Compound, System, Method, Remark, Result
thermal ALD of ruthenium on the (0001) surface of ruthenium with a (MeCp)2Ru half-cycle followed by the O3 half-cycle, "doses: 10 Pa for 2 s then 100 Pa for 10 s, with 5 s purges", a mean-field microkinetic model on rev-vdW-DF2 (worse than guessing on published processes), "this model missed its lab check; the model has no sink for the precursor's carbon, so any that stays limits growth; self-limited growth", net Ru growth per cycle (300 °C) 1.6 atoms/nm²; net Ru growth per cycle (400 °C) 1.9 atoms/nm²
"thermal ALD of RuSi on Ru/Si-terminated CsCl-type RuSi(110) from Ru(tmm)(CO)3, then SiH4", "doses: 10 Pa for 2 s then 100 Pa for 10 s, with 5 s purges, tmm: trimethylenemethane", a mean-field microkinetic model on rev-vdW-DF2 (worse than guessing on published processes), "this model missed its lab check; the model has no sink for the precursor's carbon, so any that stays limits growth; no growth of RuSi, with solid SiC favoured; that may be false, as this functional puts deposition too far uphill; not yet steady", net Ru growth per cycle (300 °C) 0.00 atoms/nm²; net Si growth per cycle (300 °C) 0.00 atoms/nm²; net Ru growth per cycle (400 °C) 0.00 atoms/nm²; net Si growth per cycle (400 °C) 0.0058 atoms/nm²